Simulation summary

[DFT-r2SCAN] Co4PtNi (P6/mmm, #191), at p = 9 GPa: volumetric change = -3.772 %
[DFT-HSE06] Mg2HgZn2Te5 (R3m, #160), at p = 1 GPa: volumetric change = -2.284 %
[DFT-r2SCAN] MgAs2 (I4122, #98), at p = 2 GPa: volumetric change = -4.197 %
[DFT-r2SCAN] AlBP2 (P3m1, #156), at p = 5 GPa: volumetric change = -4.143 %
[HSE06+D3] SiSSe (C2/m), at 4 GPa: volumetric change = -20.29 %
[DFT-r2SCAN] Al5N2PAs2 (R3m), at 2 GPa: volumetric change = -1.884 %
[DFT-r2SCAN] GaAl2BN4 (I-4, #82), at p = 2 GPa: volumetric change = -0.821 %
[DFT-r2SCAN] HfTiAu2 (P4mm, #99), at p = 5 GPa: volumetric change = -3.003 %
[DFT-r2SCAN] Hf2ZnN (P63/mmc, #194), at p = 3 GPa: volumetric change = -1.868 %
[DFT-HSE06] SrRuTeO6 (P312), at 20 GPa: volumetric change = -14.41 %
[DFT-r2SCAN] B3PAsSb (P3m1), at 2 GPa: volumetric change = -1.454 %
[DFT-r2SCAN] Hg2Zn3Se4Te (R3m, #160), at p = 6 GPa: volumetric change = -8.602 %